Computed values

1. diamond cubic Si (Fd-3m), Au on Si's site next to interstitial C, charge 0, spin 3/2, about Cs symmetry, nucleus: Si with 4 Si at 2.32 to 2.36 Å, 3.39 Å from the atom with the most spin, mean of 2 alike: HSE06 hybrid DFT (remark: a state with opposed spins is lower; the ground state is unsure) atomic spin population (Voronoi partitioning) 0.076 electrons, PAW-sphere s spin population of the atom 0.005 electrons, l = 1 component of the spin population in the atom's PAW sphere 0.028 electrons, atomic d spin population ρ<sub>d</sub> (PAW sphere) 0.004 electrons